Calculated properties

A Fe atom occupying a Ge lattice site in stannite Cu₂ZnGeS₄ (1 of 4 replaced) was studied in DFT-PBEsol, where its net magnetic moment of the simulation cell (spin only) equals 3.924 μ_B and its maximum local spin moment equals 3.031 μ_B.